DFT results

We ran DFT-HSE06 on interstitial C in wurtzite AlN in P63mc (charge +2) (remark: from a small supercell, whose images affect the defect strongly; rough, as a distortion around the defect is nearly unstable) and found that its on-site force constant of C (softest direction) is 3.6 eV/Å², its on-site force constant of C (intermediate direction) is 4.6 eV/Å² and its on-site force constant of C (stiffest direction) is 129 eV/Å².
When the third transition state in the aqueous cleavage of the Ti-N bond of Ti(OOH)(OH)2-NHTi(OH)3 (a cluster model of titanium nitride in peroxide) by HF2⁻ (3 further explicit waters, etchant at 1 mol/L, a path on which the metal first binds the new group; at this point: Ti-N breaks) is calculated with ωB97M-V/SMD//B3LYP-D4, the Ti-N Wiberg bond order (bond to the leaving group) is 0.04, the intrinsic atomic orbital charge on the central Ti is 1.47 e and the intrinsic atomic orbital charge on the leaving N is -0.89 e.
When a Ga atom (bonded to 4 O at 1.84 to 1.87 Å) in amorphous In-Ga-Zn oxide (In:Ga:Zn = 1:4:1) (defect-free, quenched sample 1) is calculated with HSE06 on r2SCAN geometries (remark: such values missed their lab check; a learned potential made the glass), the quadrupole coupling C_Q of ⁷¹Ga is 25.0 MHz.
When EtOH adsorbed on a free monolayer of MoS2 (adsorbed as the whole molecule, 0.72 per square nanometre) is calculated with RPA@PBEsol//r2SCAN+rVV10 (remark: not checked against measurements), the adsorption energy (negative if bound) is -0.20 eV.
We ran HSE06 on r2SCAN+rVV10 geometries on a 5-layer stack of MoSe2 in AbA CaC AbA CaC AbA stacking (sites lettered from the bottom, anions in capitals) (remark: not checked against measurements) and found that its mean electrostatic potential at layer 2's atoms minus layer 1's (from the bottom) is 52.9 mV, its mean electrostatic potential at layer 3's atoms minus layer 2's (from the bottom) is -44.7 mV, its mean electrostatic potential at layer 4's atoms minus layer 3's (from the bottom) is 44.7 mV and its mean electrostatic potential at layer 5's atoms minus layer 4's (from the bottom) is -52.9 mV.
When H_i defect in amorphous In-Ga oxide, cation ratio In:Ga = 1:2 (simulation cell of 180 atoms, sample ID 5, Fermi level at the conduction band bottom, energies vs. ½H2) is calculated with HISS (remark: a learned potential made the glass; not checked against measurements; includes a lasting rearrangement of the glass), the formation energy at the most stable site (charge -1, as a hydroxyl beside two trapped electrons) is -0.13 eV.
When H2 on fluorinated m-ZrO2(-111), surface F density 18.0 × 10¹⁴ cm⁻² (adsorbed as the whole molecule, 0.75 per square nanometre) is calculated with rev-vdW-DF2//r2SCAN+rVV10 (remark: not checked against measurements; the surface is metastable, as it has a lower form), the adsorption energy (negative if bound) is -0.07 eV.
We ran DFT-r2SCAN on niobium at the hafnium position next to an oxygen-site vacancy in monoclinic HfO2 (O site with 4 Hf ligands, mean bond length 2.20 Å, net spin moment 0 μB when the charge is +1 and 1 μB when it is 0) (remark: this method missed its lab check) and found that its transition level above valence band (+1/0) is 3.19 eV and its transition level below conduction band (+1/0) is 1.40 eV.
When an N dangling bond (backed by two Si) with S in place of the N near the interface of SiO2 on Si3N4 (6.0 Å into the amorphous Si3N4 from interface 2) is calculated with DFT-HSE06 (remark: one site in one model), the net spin moment (charge state 0) is 0.00 μB, the length of the S atom's shortest bond, to Si (charge state 0) is 2.074 Å and the intrinsic atomic orbital (IAO) charge of the S atom (charge state 0) is -0.35 e.
When an isolated pair of neutral F atoms (lowest electronic state found, relative to the separate atoms) is calculated with scalar-relativistic PBE0 (remark: not checked against measurements), the interaction energy (0.7 Å apart) is 56.05 eV, the interaction energy (0.8 Å apart) is 28.21 eV, the interaction energy (0.9 Å apart) is 13.37 eV, the interaction energy (1 Å apart) is 5.487 eV, the interaction energy (1.1 Å apart) is 1.397 eV and the interaction energy (1.2 Å apart) is -0.589 eV.
When Co at the Σ5 (310)[001] symmetric tilt grain boundary in fcc Cu (replacing Cu, 2.47 solute atoms per nm²) is calculated with DFT-r2SCAN, the shortest Co-Cu distance is 2.58 Å, the Bader charge of the Co solute is 0.33 e, the expansion normal to the boundary, relative to the clean one is 0.01 Å and the magnetic moment of the Co solute is 1.98 μB.
When a self-supporting film (orientation (10-10), thickness 0.7 nm) of Ru in P6_3/mmc (6 atomic layers thick, both surfaces Ru-terminated and cut 0.78 Å above the subsurface layer, top surface covered by an ordered Cl overlayer of 8.7 atoms nm⁻²) is calculated with RPBE on rescaled r2SCAN geometries (remark: functionals differ widely on its moments), the density of states at the Fermi level (per atom of the conductor) is 1.51 states/(eV atom).
We ran HISS on a near-interfacial V_Si center in a SiO2-on-Si(110) stack (d = 1.0 Å into Si from interface 1, site coordinated by 1 O and 3 Si atoms) (remark: one site in one model; one charge is only metastable; includes a wider rearrangement of the stack; the same calculation in HSE06 missed its lab check) and found that its transition level above valence band of Si (-1/-2) is 1.94 eV.
We ran DFT-r2SCAN on Pd on Si's site in α-quartz SiO2 in P3221 (net spin 1 μB at charge +1 and 2 μB at charge 0) (remark: the spin is unsure; a lower state was found; this method missed its lab check) and found that its transition level above valence band (+1/0) is 0.43 eV and its transition level below conduction band (+1/0) is 6.18 eV.
We ran DD-PBE0 on HSE06 geometries on silicon on the nitrogen site in beta-N4Si3 (charge 0, spin 1/2, on the N site with 3 Si at a mean 1.73 Å, about C3h symmetry, nucleus: Si with 3 N at 1.72 to 1.73 Å and 1 Si at 2.12 Å, 2.12 Å from the atom with the most spin, mean of 3 alike) (remark: this charge is never the stable one; the isotropic part lacks core polarization) and found that its isotropic ²⁹Si hyperfine coupling a is 35.5 MHz and its axial ²⁹Si hyperfine coupling b (A∥ = a + 2b) is 2.08 MHz.
When NH3(ads) on RhAl(110), mixed Al–Rh termination (supercell area of 1.01 nm²) is calculated with r2SCAN+rVV10//rev-vdW-DF2 (remark: not checked against measurements), the mean adsorption energy per adsorbate (negative if bound) (1.0 per nm²) is -0.92 eV, the mean adsorption energy per adsorbate (negative if bound) (2.0 per nm²) is -0.98 eV, the mean adsorption energy per adsorbate (negative if bound) (3.0 per nm²) is -0.82 eV, the mean adsorption energy per adsorbate (negative if bound) (4.0 per nm²) is -0.74 eV and the mean adsorption energy per adsorbate (negative if bound) (4.9 per nm²) is -0.69 eV.
When gaseous V(SH)4 (name: tetrakis(sulfanyl)vanadium) is calculated with CCSD(T)//ωB97X-D3(BJ) (remark: not checked against measurements; a large triples correction), the vertical ionization energy is 8.21 eV, the adiabatic ionization energy is 7.89 eV, the vertical electron affinity is 2.25 eV, the adiabatic electron affinity is 2.72 eV and the anion vertical detachment energy is 3.12 eV.
When a substitutional niobium dopant in diamond cubic Si in Fd-3m (q = 0, S = 1/2, near-D2d symmetry) is calculated with PBEsol on HSE06 geometries, the net spin on all the Nb atoms is 0.67 electrons and the net spin on all the Si atoms is 0.33 electrons.
We ran DFT-PBEsol on the band of the antisymmetric C-H stretch of CH3 bonded to Si (6 modes per cell) at the reacting site after the step O-H* + SiMe3(NMe2) → O-SiMe3* + HNMe2 on hydroxylated MgO(111), with 13.1 bridging OH per nm² (0.9 nm² surface cell) (remark: such values missed their lab check in r2SCAN+rVV10; the product may have lower forms) and found that its harmonic wavenumber (intensity-weighted mean) is 3017 cm-1.
When a C atom (in C6H16HfN2; bonded to 3 H and N; one of 2 alike) of the adsorbed product of the step O-H* + O-Hf(NEtMe)3* → (O)2Hf(NEtMe)2* + HNEtMe (earlier: Hf(NEtMe)4 binds at O-H and loses NEtMe as HNEtMe) on hydroxylated alpha-phase Al2O3 (0001) with 15.3 × 10¹⁴ bridging OH groups per cm² (areal coverage of 0.73 per square nanometer) is calculated with PBEsol ΔSCF on r2SCAN+rVV10 geometries (remark: its lab check passed, but had no case like this; the product may have lower forms), the core-level C 1s binding energy (from the vacuum level of the adsorbate-free surface, calibrated to one measured line) is 289.62 eV.
When the reaction SiH3(OAc)(g) + e⁻ → SiH2(OAc)⁺(g) + H(g) + 2e⁻ is calculated with CCSD(T)//ωB97X-D3(BJ) (remark: not checked against measurements), the thermochemical threshold energy at 0 K is 9.99 eV.
When the gas-phase ion-pair formation e⁻ + GaMe(iBu) → GaMe⁺ + iBu⁻ + e⁻ is calculated with PBE0-D3(BJ)//ωB97X-D3(BJ) (remark: not checked against measurements), the thermochemical threshold energy at 0 K is 9.10 eV.
We ran DFT (LDA) on monoclinic (P21/c) Hf0.5Zr0.5O2 with La on 6.25% of the cation sites and compensating vacancies on 1.56% of the O sites (stress-free, one quasi-random Hf15Zr15La2O63 cell) (remark: not checked against measurements) and found that its energy relative to the polar Pca21 phase is -16.0 meV per formula unit.
When an isolated pair of neutral He and Zr atoms (lowest electronic state found, relative to the separate atoms) is calculated with scalar-relativistic PBE0 (remark: not checked against measurements), the interaction energy (1.3 Å apart) is 5.654 eV, the interaction energy (1.4 Å apart) is 3.567 eV, the interaction energy (1.5 Å apart) is 2.182 eV, the interaction energy (1.6 Å apart) is 1.310 eV, the interaction energy (1.8 Å apart) is 0.456 eV and the interaction energy (2 Å apart) is 0.170 eV.